Task: estimate the PBEsol result for diffusion of the B(C)-Vac(C) complex in cubic TiC (path: the lowest for long-range travel) (remark: a rival form or path lies close; not checked against measurements).
Answer: lowest eigenvalue of the saddle-point elastic dipole tensor relative to the orientation-averaged ground state (positive for lattice expansion) -5.5 eV, middle principal value of the elastic dipole difference between the transition state and the orientational average of the ground state, positive for expansion 2.9 eV and largest principal value of the saddle-point elastic dipole tensor relative to the orientationally averaged ground-state dipole tensor (positive for lattice expansion) 25.4 eV

Q: What does PBEsol give for Ta migration by the interstitial mechanism in monoclinic HfO2 (P21/c) (path: the lowest for long-range travel along one line, charge +2) (remark: a rival form or path lies close; the supercell may bias an open shell's anisotropy; not checked against measurements)?
A: The lowest eigenvalue of the saddle-point elastic dipole tensor relative to the orientation-averaged ground state (positive for lattice expansion) is -10.5 eV, the middle principal value of the elastic dipole difference between the transition state and the orientational average of the ground state, positive for expansion is 7.3 eV and the largest principal value of the saddle-point elastic dipole tensor relative to the orientationally averaged ground-state dipole tensor (positive for lattice expansion) is 20.7 eV.

Q: What does PBEsol give for K migration by the interstitial mechanism in diamond cubic Si (Fd-3m) (path: the lowest for long-range travel, charge +1) (remark: the same calculation in r2SCAN missed its lab check)?
A: The lowest eigenvalue of the saddle-point elastic dipole tensor relative to the orientation-averaged ground state (positive for lattice expansion) is -12.0 eV, the middle principal value of the elastic dipole difference between the transition state and the orientational average of the ground state, positive for expansion is 7.2 eV and the largest principal value of the saddle-point elastic dipole tensor relative to the orientationally averaged ground-state dipole tensor (positive for lattice expansion) is 7.2 eV.

Q: What does HSE06 give for diffusion of the Be(Ga)-Vac(Ga) complex in wurtzite GaN (P6₃mc) (path: the lowest for long-range travel within one plane, charge -4) (remark: the pair may not be bound; a rival form or path lies close; not checked against measurements)?
A: The lowest eigenvalue of the saddle-point elastic dipole tensor relative to the orientation-averaged ground state (positive for lattice expansion) is 3.4 eV, the middle principal value of the elastic dipole difference between the transition state and the orientational average of the ground state, positive for expansion is 8.1 eV and the largest principal value of the saddle-point elastic dipole tensor relative to the orientationally averaged ground-state dipole tensor (positive for lattice expansion) is 11.1 eV.